r²SCAN gives RuSi [#221] (in biaxial tension in (100), equal strains in the plane, free along its normal) a stiffness of the softest long-wavelength acoustic wave (at 4% biaxial strain) of 40.0 GPa and a stiffness of the softest long-wavelength acoustic wave (at 6% biaxial strain) of 25.6 GPa.
r²SCAN gives Pd_i migration in TiAlN2 [#141] (an ordered alloy) a Bader charge of Pd (in the lowest state) of -0.54 e, a magnetic moment of Pd (in the lowest state) of 0 μB, a relaxation volume (in the lowest state) of 26.3 Å³, a shortest Pd-N distance (in the lowest state) of 1.95 Å, a shortest Pd-Al distance (in the lowest state) of 2.16 Å and a shortest Pd-Ti distance (in the lowest state) of 2.39 Å.